DFT results

formula  case  method  remark  energy of the reaction-path starting point relative to the neutral site and H2 at infinite separation [eV]
O vacancy near the amorphous SiO2/amorphous InGaZnO4 interface  6.4 Å into the amorphous InGaZnO4 from interface 1, total charge 0, reaction: the O vacancy + H2 → 2 H on its cations  DFT (r2SCAN)  one path at one site in one model; may include a change elsewhere in the stack; the reactants have a lower arrangement; not checked against measurements  1.33